Computed values

At the r²SCAN+rVV10 level, P4/mbm Nb3Si2(100) on I-42d CdGeAs2(110) (remark: this method failed a lab check: work of separation) shows a work of separation of 2.39 J/m².
At the r²SCAN+rVV10 with HSE06 band edges level, BaTiO₃(112̄0) [R3m] on top of GeTe(100) [Fm3̄m] shows a valence offset (film less substrate) of -3.71 eV and a conduction offset (film less substrate) of -0.33 eV.